First-principles data

aqueous [Au(SO4)2(H2O)2]⁻, square planar, singlet, ligand bound by 2 sulfuryl O; ligand, in any protonation state: sulfate
functional: ωB97M-V/SMD//B3LYP-D4 with no outer waters
WBO(Au–O, ligand sulfuryl): 0.48
Au–O(water) Wiberg bond order: 0.34